1. L10 NiPd, 1/1 superlattice: DFT-PBEsol magnetic moment 0.5 μB per atom
2. MoSTe, sheet: optB88-vdW (remark: doubtful) electron affinity 3.6 eV
3. AsPTa2 (space group Cm, no. 8): DFT-PBE mean distance from Ta to its 6 nearest neighbours 2.586 Å
4. B2S2Te, sheet, two stacked monolayers, same orientation, sulfur above deeper-lying sulfur: DFT (LDA) work function 3.8 eV
5. Ca3Pb (space group Pm-3m, no. 221): DFT-PBEsol (remark: doubtful) density of states within about 0.4 eV of the Fermi level 0.369 states/eV per atom
6. Al3As2P (space group Imm2, no. 44): DFT (LDA) (remark: doubtful: it includes the strain energy of another functional's geometry) formation energy -0.5 eV per atom
7. FeSSe (space group Pmn2_1, no. 31): DFT-PBEsol computed band gap 0.6 eV
8. AlAs2GaIn2Sb2 (space group P-4m2, no. 115), 4/4 superlattice: PET-MAD-S 1.6 (machine-learned potential) formation energy -0.3 eV per atom
9. PtSe2, sheet, two layers, parallel, Se over a deeper Se: DFT (LDA) (remark: doubtful: the gap is so narrow that the bands may be crossed or inverted) computed band gap 0.1 eV
10. PbSe, sheet, two layers, turned 180°, Pb over a hollow: DFT-HSE06 (remark: doubtful) electron affinity 5.6 eV
11. SeTeW, sheet, bilayer, one layer rotated by 180°, Te directly above Se: PBE+D3(BJ) lattice constant a 3.386 Å, mean distance to the nearest neighbour 2.603 Å, height between the outermost atoms 10.78 Å, spacing of the two layers' centres 7.267 Å
12. Sb2SeTe2, sheet, two layers, turned 180°, Te over Sb: r²SCAN+D3(BJ) (remark: doubtful) ionization energy 5.4 eV
13. TiZr (space group P-3m1, no. 164), 2/2 superlattice: EAM (force field) volume 21 Å³ per atom
14. In3NAs2 (space group Imm2): SevenNet-l3i5 (machine-learned potential) volume 24 Å³ per atom
15. MoS2Se2Ti (space group P-6m2, no. 187), 2/2 superlattice: GFN1-xTB (tight binding) (remark: doubtful: it relaxed to a cell whose proportions differ from the given one's by over 8%) highest zone-centre vibration of the computed cell 379.8 cm⁻¹
16. GaInS2, sheet: LAK (remark: doubtful) electron affinity 4.1 eV
17. Ni2AgSn (space group Fm-3m): DFT-PBEsol lattice constant a 6.087 Å, density 10.13 g/cm³, mean distance to the nearest neighbour 2.636 Å, mean distance from Ni to its 8 nearest neighbours 2.636 Å
18. Al2AsBi (space group P-4m2): MACE-MPA-0 (machine-learned potential) bulk modulus 51 GPa
19. InS, sheet, two monolayers in the same orientation, sulfur above sulfur: DFT-HSE06 computed smallest direct gap 2.452 eV
20. Sc2AlGaN4 (space group P2/m), 2 + 2 superlattice: SevenNet-0 (machine-learned potential) formation energy -1.3 eV per atom
21. Co2Fe3MnPt2 (space group Amm2, no. 38): LAK density of states within about 0.4 eV of the Fermi level 0.533 states/eV per atom, spin polarisation near the Fermi level -51.70 %, largest spin moment on one atom 3.708 μB
22. Sb2SnTe4, sheet, bilayer, one layer rotated by 180°, Te over deeper-lying Te: DFT (LDA) (remark: doubtful) ionization energy 5.0 eV
23. CdMg2Te4Zn (space group P-4m2, no. 115), 1/1 superlattice: DFT-PBE electron effective mass 0.13 electron masses
24. PdSi3Ti2V2 (space group Pmmm, no. 47): rSCAN density of states within about 0.4 eV of the Fermi level 0.656 states/eV per atom